First-principles data

monoclinic O₆SiTe₂ (space group #14); GGA-PBE; density 5.05 g/cm³; energy above competing phases 117 meV/atom; cohesive energy 4.60 eV/atom
triclinic C₃O₃N₃Cl₃ (TCCA) (space group #1); r2SCAN+D4; density 2.00 g/cm³
hexagonal B₂HoRu₃ (space group #191); GGA-PBE; density 10.29 g/cm³; energy above competing phases -8 meV/atom; states at Fermi level 0.61 per eV per atom
triclinic AsGe₃KS₅ (space group #1); r2SCAN+rVV10; density 3.36 g/cm³; cohesive energy 3.68 eV/atom
AlRhTe (space group P-3m1), no spin; r2SCAN+rVV10; density 6.34 g/cm³; cohesive energy 4.53 eV/atom; states at Fermi level 0.65 per eV per atom
tetragonal NiPt₃ (space group #139); GGA-PBEsol; density 19.11 g/cm³; states at Fermi level 1.85 per eV per atom
Li2CuGe (space group F-43m); GGA-PBE; density 4.69 g/cm³; energy above competing phases -32 meV/atom; cohesive energy 2.94 eV/atom; states at Fermi level 0.26 per eV per atom
tetragonal Cl₈N₄P₄ (space group #82); r2SCAN+rVV10; density 2.23 g/cm³; energy above competing phases 10 meV/atom; cohesive energy 3.51 eV/atom; vs observed: Cl8N4P4 (phase not stated): density 2.18 g/cm³ (293 K)
monoclinic CaF₆Th (space group #11); r²SCAN; density 6.07 g/cm³; energy above competing phases -22 meV/atom; cohesive energy 6.05 eV/atom
Li4Ag2Al (space group Cmmm); r2SCAN+rVV10; density 3.66 g/cm³; energy above competing phases 41 meV/atom; cohesive energy 2.49 eV/atom; states at Fermi level 0.34 per eV per atom
NaFeS2 (space group Cm); r²SCAN; density 2.66 g/cm³; energy above competing phases 40 meV/atom; cohesive energy 3.78 eV/atom
monoclinic BrEu₂F₂I (space group #11); r2SCAN+rVV10; density 6.51 g/cm³; energy above competing phases 14 meV/atom; cohesive energy 4.77 eV/atom